Calculations on LaPdBi in P63mc, no. 186 with DFT-r2SCAN yield a shear modulus of 28 GPa and a Young's modulus E of 76 GPa. Measurements on LaPdBi (half-Heusler, F-43m) find a Young's modulus of 83 GPa (polycrystal, spark plasma sintered, PEM).